Task: estimate the DFT-PBEsol result for InAu7O4 in C2/m.
Answer: mean Au-site bond distance (CN = 2) 2.034 Å

Task: estimate the DFT-r2SCAN result for InAuO in P4_222 (remark: doubtful).
Answer: mean Au-site bond distance (CN = 2) 2.028 Å

Task: estimate the PBE+D3(BJ) result for AuH4BiO4 in P2/m.
Answer: mean Au-site bond distance (CN = 2) 2.028 Å